reaction Al(N(CH3)2)(CH3)2* → Al(CH3)2* + N(CH3)2* on Mo(111) | harmonic transition-state theory on r²SCAN+rVV10//rev-vdW-DF2 (remark: the same calculation in rev-vdW-DF2 missed its lab check on barriers; only an estimate, as no saddle converged) | log10 of the forward rate constant in s⁻¹ (200 °C) 7.0 | log10 of the forward rate constant in s⁻¹ (300 °C) 8.1 | log10 of the forward rate constant in s⁻¹ (400 °C) 8.9 | log10 of the backward rate constant in s⁻¹ (300 °C, per site at unit coverages) 8.2 | log10 of the reaction probability per collision from the gas (300 °C) 0.0
reaction Ru(chd)* → Ru(cyclo[CH2CHCHCHCHCH])* + H* on Ru(0001), chd: 1,3-cyclohexadiene | harmonic transition-state theory on RPBE//rev-vdW-DF2 (remark: the barrier may be too low, as DFT didn't follow the whole path) | log10 of the forward rate constant in s⁻¹ (200 °C) 8.1 | log10 of the forward rate constant in s⁻¹ (300 °C) 9.0 | log10 of the forward rate constant in s⁻¹ (400 °C) 9.7 | log10 of the backward rate constant in s⁻¹ (300 °C, per site at unit coverages) 10.6
step in which adsorbed NH₃ and adsorbed I react to give adsorbed NH₂ and adsorbed HI on Ir(111) | harmonic transition-state theory on optB88-vdW//rev-vdW-DF2 (remark: the same calculation in rev-vdW-DF2 missed its lab check on barriers; no saddle, and the path may rise further) | log10 of the forward rate constant in s⁻¹ (200 °C, per site at unit coverages) -12.4 | log10 of the forward rate constant in s⁻¹ (300 °C, per site at unit coverages) -7.7 | log10 of the forward rate constant in s⁻¹ (400 °C, per site at unit coverages) -4.5 | log10 of the backward rate constant in s⁻¹ (300 °C, per site at unit coverages) 9.0
the reaction CH3OH* → CH2OH* + H* on Rh(111) precovered with 9.9 CO per nm², 1.01 nm² cell | harmonic transition-state theory on r²SCAN+rVV10//rev-vdW-DF2 (remark: the same calculation in rev-vdW-DF2 missed its lab check on clean surfaces' barriers; the barrier may be too high, as the path starts above the reactants' lowest state; the slab's lower magnetic state isn't used) | log10 of the forward rate constant in s⁻¹ (200 °C) 3.6 | log10 of the forward rate constant in s⁻¹ (300 °C) 5.3 | log10 of the forward rate constant in s⁻¹ (400 °C) 6.5 | log10 of the backward rate constant in s⁻¹ (300 °C, per site at unit coverages) 9.5
the reaction SiHCl3* → SiCl3* + H* on Si-terminated C49-TiSi2(021) (axes a < c < b) | harmonic transition-state theory on optB88-vdW//rev-vdW-DF2 (remark: the same calculation in rev-vdW-DF2 missed its lab check on barriers) | log10 of the forward rate constant in s⁻¹ (200 °C) 9.6 | log10 of the forward rate constant in s⁻¹ (300 °C) 10.0 | log10 of the forward rate constant in s⁻¹ (400 °C) 10.3 | log10 of the backward rate constant in s⁻¹ (300 °C, per site at unit coverages) 3.3 | log10 of the reaction probability per collision from the gas (300 °C) -2.4
AlH(CH₃)F* dissociation to Al(CH₃)F* + H* on the (110) face of the γ phase of TiAl, Al-terminated | harmonic transition-state theory on rev-vdW-DF2 (remark: this method missed its lab check on barriers) | log10 of the forward rate constant in s⁻¹ (200 °C) 12.7 | log10 of the forward rate constant in s⁻¹ (300 °C) 12.7 | log10 of the forward rate constant in s⁻¹ (400 °C) 12.7 | log10 of the backward rate constant in s⁻¹ (300 °C, per site at unit coverages) 8.5 | log10 of the reaction probability per collision from the gas (300 °C) 0.0
fragmentation of surface-bound Al(N(CH₃)₂)Cl into AlCl and N(CH₃)₂ adsorbates on the aluminum-terminated (100) facet of RuAl | harmonic transition-state theory on RPBE//rev-vdW-DF2 | log10 of the forward rate constant in s⁻¹ (200 °C) 2.1 | log10 of the forward rate constant in s⁻¹ (300 °C) 4.0 | log10 of the forward rate constant in s⁻¹ (400 °C) 5.4 | log10 of the backward rate constant in s⁻¹ (300 °C, per site at unit coverages) 9.3
reaction SiCl2OC(CH3)(CHC(CH3)(O))* → acac* + SiCl2* on Ni/Si-terminated NiSi(010) (axes b < a < c), acac: acetylacetonate | harmonic transition-state theory on optB88-vdW//rev-vdW-DF2 (remark: the same calculation in rev-vdW-DF2 missed its lab check on barriers; the barrier may be too low, as DFT didn't follow the whole path) | log10 of the forward rate constant in s⁻¹ (200 °C) 9.6 | log10 of the forward rate constant in s⁻¹ (300 °C) 10.1 | log10 of the forward rate constant in s⁻¹ (400 °C) 10.5 | log10 of the backward rate constant in s⁻¹ (300 °C, per site at unit coverages) 4.9